{"formula": "C2H6 adsorbed on the (0001) face of β-Si3N4 carrying 6.0 × 10¹⁴ cm⁻² NH2 and 6.0 × 10¹⁴ cm⁻² NH", "case": "molecularly adsorbed at 0.67 per nm²", "xc": "r2SCAN+rVV10", "remark": "not checked against measurements", "E_ads (negative for stable adsorption) [eV]": -0.23}
{"formula": "Si2H6 adsorbed on Cl-terminated Ge(100)-(2×1) with one Cl per dimer atom", "case": "molecularly adsorbed at 0.78 per nm²", "xc": "r2SCAN+rVV10", "remark": "not checked against measurements; at best metastable, as a reacted form is lower in r2SCAN+rVV10", "E_ads (negative for stable adsorption) [eV]": -0.23}
{"formula": "OH adsorbed on amorphous HfO2 with 6.7 OH per nm²", "case": "molecularly adsorbed at 0.84 per nm²", "xc": "r2SCAN+rVV10", "remark": "not checked against measurements; one small patch, and a learned potential made the glass", "E_ads (negative for stable adsorption) [eV]": -1.65}
{"formula": "EtSH adsorbed on TiN(111), with a full layer of NH in the places of the next N", "case": "molecularly adsorbed at 1.08 per nm²", "xc": "rev-vdW-DF2", "remark": "not checked against measurements; an idealized termination", "E_ads (negative for stable adsorption) [eV]": -0.37}
{"formula": "BF3 adsorbed on Ir(211)", "xc": "optB88-vdW//rev-vdW-DF2", "remark": "the same calculation in rev-vdW-DF2 missed its lab check", "adsorption energy (negative values indicate binding) [eV]": -0.31, "ΔE_f (vs. HF(g), BH3(g), H2(g)) [eV]": -4.54}
{"formula": "NMe2Pr adsorbed on hydroxylated α-Al2O3(0001), with 15.3 bridging OH per nm²", "case": "molecularly adsorbed at 0.73 per nm²", "xc": "ωB97M-V//r2SCAN+rVV10", "remark": "not checked against measurements", "E_ads (negative for stable adsorption) [eV]": -0.86}
{"formula": "N* on a-InGaZnO4, OH density 6.9 nm⁻²", "case": "surface coverage 0.86 /nm²", "xc": "RPBE-D3//r2SCAN+rVV10", "remark": "not checked against measurements; one small patch, and a learned potential made the glass; the surface is metastable, as it has a lower form; a bond of the surface opens", "E_ads (negative for stable adsorption) [eV]": -2.05, "ΔE_ads relative to ½ N2(g) [eV]": 3.00}
{"formula": "SiCl3N(C(CH3)(NCH(CH3)2))(CH(CH3)2) adsorbed on the Si termination of NiSi2(111)", "xc": "optB88-vdW//rev-vdW-DF2", "remark": "the same calculation in rev-vdW-DF2 missed its lab check; a lower, chelated state may have been missed", "adsorption energy (negative values indicate binding) [eV]": -0.61, "ΔE_f (references: CH4(g), NH3(g), SiH4(g), HCl(g), H2(g)) [eV]": 2.92}
{"formula": "SO2Cl2 on the (101) face of low-cristobalite SiO2 bearing 4.9 single silanol groups per nm²", "case": "molecularly adsorbed at 0.61 per nm²", "xc": "RPBE-D3//r2SCAN+rVV10", "remark": "the same calculation in r2SCAN+rVV10 missed its lab check", "E_ads (negative for stable adsorption) [eV]": -0.37}
{"formula": "benzaldehyde adsorbed on Si(100)-(2×1), with one H on each dimer atom", "case": "coverage 0.85 per nm², intact", "xc": "r2SCAN+rVV10", "remark": "not checked against measurements; at best metastable, as a reacted form is lower in r2SCAN+rVV10", "E_ads (negative for stable adsorption) [eV]": -0.42}
{"formula": "cyclo[CH(SiI3)CHCHCHCH]* on Si-terminated Mo3Si(110)", "xc": "rev-vdW-DF2", "remark": "this method missed its lab check", "adsorption energy (negative values indicate binding) [eV]": -2.36, "ΔE_form (ref. HI(g), SiH4(g), CH4(g), H2(g)) [eV]": 1.45}
{"formula": "benzotriazole adsorbed on Si0.5Ge0.5(100)-(2×1), with one H on each dimer atom", "case": "molecularly adsorbed at 0.82 per nm²", "xc": "HSE06-D3//r2SCAN+rVV10", "remark": "not checked against measurements; one random arrangement of the alloy", "E_ads (negative for stable adsorption) [eV]": -0.54}
{"formula": "adsorbed CH3C(CH2)NH2 on Ni/Si-terminated NiSi(111)", "xc": "rev-vdW-DF2", "remark": "this method missed its lab check", "adsorption energy (negative values indicate binding) [eV]": -2.31, "ΔE_f (vs. CH4(g), NH3(g), H2(g)) [eV]": 0.93}
{"formula": "CO/Mo(110)", "xc": "optB88-vdW//rev-vdW-DF2", "remark": "the same calculation in rev-vdW-DF2 missed its lab check", "adsorption energy (negative values indicate binding) [eV]": -1.91, "ΔE_f (vs. CH4(g), H2O(g), H2(g)) [eV]": 0.72}
{"formula": "TiCl4 on GaN(0001) terminated by a 3:1 mix of OH and H2O on the top Ga atoms", "case": "molecularly adsorbed at 0.95 per nm²", "xc": "RPA@PBEsol//r2SCAN+rVV10", "remark": "not checked against measurements; partly dissociated, with a bond stretched by over 18%; the slab has an unscreened polarization field; the surface is metastable, as it has a lower form; a bond of the surface opens", "E_ads (negative for stable adsorption) [eV]": -1.10}
{"formula": "SiH3N(CH3)2 adsorbed on Si/Ti-terminated C54-TiSi2(131) (axes a < b < c)", "xc": "optB88-vdW//rev-vdW-DF2", "remark": "the same calculation in rev-vdW-DF2 missed its lab check; some starts fell apart, so it may be short-lived", "adsorption energy (negative values indicate binding) [eV]": -1.78, "ΔE_form (ref. CH4(g), NH3(g), SiH4(g), H2(g)) [eV]": -0.20}
{"formula": "Rh(acac)(CO)2 adsorbed on Rh(111) precovered with 23.5 B per nm²", "case": "1.57 nm² cell, acac: acetylacetonate", "xc": "optB88-vdW//rev-vdW-DF2", "remark": "the same calculation in rev-vdW-DF2 missed its lab check on clean surfaces; the surface itself rearranges; the layer has a lower arrangement that the search missed; the search may have missed a lower arrangement of the layer", "adsorption energy (negative values indicate binding) [eV]": -3.65, "adsorption energy difference from the bare surface (positive if weaker) [eV]": -0.38}
{"formula": "freestanding WSe2 monolayer with adsorbed MoF6", "case": "molecularly adsorbed at 0.66 per nm²", "xc": "r2SCAN+rVV10", "remark": "not checked against measurements; the gap nearly closes, so it's sensitive to the cell and method", "E_ads (negative for stable adsorption) [eV]": -0.41}
{"formula": "RuO4 adsorbed on fluorinated wurtzite ZnO(10-10), with 11.9 F per nm²", "case": "coverage 0.75 per nm², intact", "xc": "HSE06-D3//r2SCAN+rVV10", "remark": "not checked against measurements; the surface is metastable, as it has a lower form", "E_ads (negative for stable adsorption) [eV]": -0.32}
{"formula": "CF4 on AlN(0001) terminated by a 3:1 mix of NH2 and NH3 on the top Al atoms", "case": "molecularly adsorbed at 1.00 per nm²", "xc": "ωB97M-V//r2SCAN+rVV10", "remark": "not checked against measurements; the slab has an unscreened polarization field", "E_ads (negative for stable adsorption) [eV]": -0.21}
{"formula": "CH4 adsorbed at the bare (100) face of cubic TaN, distorted", "case": "molecularly adsorbed at 0.65 per nm²", "xc": "rev-vdW-DF2", "remark": "the same calculation in r2SCAN+rVV10 missed its lab check; the thin slab distorts; the surface is metastable, as it has a lower form", "E_ads (negative for stable adsorption) [eV]": -0.15}
{"formula": "SiH2(NHtBu)2 adsorbed on 4H-SiC(0001), with one OH on each top Si atom", "case": "molecularly adsorbed at 0.56 per nm²", "xc": "r2SCAN+rVV10", "remark": "not checked against measurements; an idealized termination", "E_ads (negative for stable adsorption) [eV]": -0.70}
{"formula": "Ru(EtCp)2 adsorbed on bare InP(110)", "case": "molecularly adsorbed at 0.68 per nm²", "xc": "HSE06-D3//r2SCAN+rVV10", "remark": "the same calculation in r2SCAN+rVV10 missed its lab check", "E_ads (negative for stable adsorption) [eV]": -1.19}
{"formula": "Cl* on Ru(0001) with 1 ML H* in fcc hollows", "case": "surface coverage 0.99 /nm²", "xc": "RPA@PBEsol//r2SCAN+rVV10", "remark": "not checked against measurements", "E_ads (negative for stable adsorption) [eV]": -1.92}